Calculated properties

When Hf2VAl (space group P4/mmm) (on the lattice of Hf2VIn) is calculated with PBEsol+SOC, the calculated band gap is 0.00 eV.

When monoclinic Nb1 O8 Ti1 V2 (space group No. 10) is calculated with PBEsol, the net magnetic moment is 0.25 μB/atom.